Simulation summary

r2SCAN+rVV10 run on PdTe [R-3m, no. 166] finished: CIE L* = 89, color coordinate a* = -3, color parameter b* = 14, C* (CIELAB color) = 14
r²SCAN run on Ba4AgZn3 [Pmm2, no. 25] finished: CIE L* = 81, color coordinate a* = 0.00, color parameter b* = 14, C* (CIELAB color) = 14
r²SCAN run on Mg2Rh4Zn2B [I4/mmm] finished: CIE L* = 75, color coordinate a* = 6, color parameter b* = 3, C* (CIELAB color) = 7
r²SCAN run on Hf3O [P6_322, no. 182] finished: CIE L* = 74, color coordinate a* = 2, color parameter b* = -4, C* (CIELAB color) = 4
r²SCAN run on LaPt3Au2 [P6/mmm, no. 191] finished: CIE L* = 81, color coordinate a* = 1, color parameter b* = 6, C* (CIELAB color) = 6
r²SCAN run on LaYbSn [I4/mmm] finished: CIE L* = 74, color coordinate a* = 3, color parameter b* = 2, C* (CIELAB color) = 4
r²SCAN run on SrLaCu10 [Pmmm, no. 47] finished: CIE L* = 80, color coordinate a* = 3, color parameter b* = 6, C* (CIELAB color) = 7
r²SCAN run on BaMn2Sn2 [I4/mmm, no. 139] finished: CIE L* = 74, color coordinate a* = 3, color parameter b* = -1, C* (CIELAB color) = 3
r2SCAN+U run on BaTi2Nb2O6 [P4/mmm, no. 123] finished: CIE L* = 69, color coordinate a* = -3, color parameter b* = 5, C* (CIELAB color) = 6
r²SCAN run on Ru2Rh3Pt [Cmcm, no. 63] finished: CIE L* = 91, color coordinate a* = 1, color parameter b* = 2, C* (CIELAB color) = 2
r²SCAN run on Zr2ZnAl3 [R-3m, no. 166] finished: CIE L* = 79, color coordinate a* = 1, color parameter b* = 2, C* (CIELAB color) = 2
r²SCAN run on Hf [R-3m, no. 166] finished: CIE L* = 79, color coordinate a* = -1, color parameter b* = 3, C* (CIELAB color) = 3
r²SCAN run on SrYIn4O8 [R3m] finished: CIE L* = 27, color coordinate a* = 14, color parameter b* = -11, C* (CIELAB color) = 18
r2SCAN+rVV10 run on YSc2Te4 [C2/m, no. 12] finished: CIE L* = 63, color coordinate a* = -5, color parameter b* = 0.00, C* (CIELAB color) = 5
r2SCAN+rVV10 run on La6AuSe5 [C2/m] finished: CIE L* = 56, color coordinate a* = 25, color parameter b* = 7, C* (CIELAB color) = 26
r²SCAN run on Ba3Al2Sn3 [Cmcm, no. 63] finished: CIE L* = 75, color coordinate a* = 1, color parameter b* = -4, C* (CIELAB color) = 5